Calculated properties

Q: What does HISS give for rhombohedral Sr₂GaAl in No. 160?
A: The calculated bandgap energy is 0.00 eV.

Task: estimate the HSE06 result for rhombohedral RaPbSe₂ in No. 166.
Answer: calculated bandgap energy 2.12 eV

Q: What does HSE06 give for orthorhombic PtRh₃ in No. 25 (on the lattice of PtAu3)?
A: The calculated bandgap energy is 0.00 eV.

Q: What does HSE06 give for Ba2InPO6 in Fm-3m (+1.5% biaxial strain in the (001) plane)?
A: The calculated bandgap energy is 2.09 eV.

Task: estimate the HSE06 result for rhombohedral YScO₃ in No. 161.
Answer: calculated bandgap energy 6.27 eV
In experiments on YScO3 (amorphous), the band gap is 6.0 eV (film).

Task: estimate the LDA result for MoGeAs in P4/nmm (on the lattice of NbGeAs).
Answer: calculated bandgap energy 0.00 eV

Q: What does r²SCAN give for In2Al2N3As in R3m?
A: The calculated bandgap energy is 0.00 eV.

Q: What does GGA-PBEsol give for tetragonal MgCd₄Se₅ in No. 82?
A: The calculated bandgap energy is 0.88 eV.